Computed values

When the reaction Ca-O + H2 → Ca-H + H-O of one molecule with one Ca-O bond in CaMgSi₂O₆ with an amorphous structure (at one 2.47 Å bond picked as typical, with the attacked Ca bonded to 5 O, and the leaving O to 1 Si, 2 Mg and 1 Ca at angles of 92°, 97° and 117° to the bond, with the molecule beside it, before it reacts) is calculated with r2SCAN+rVV10 (remark: a learned potential made the glass), the distance between the attacked Ca and the leaving O is 2.47 Å, the separation between the Ca under attack and the incoming molecule's attacking H is 2.50 Å, the attacking hydrogen–transferred hydrogen separation is 0.75 Å and the distance between the leaving-group oxygen and the transferring hydrogen is 3.46 Å.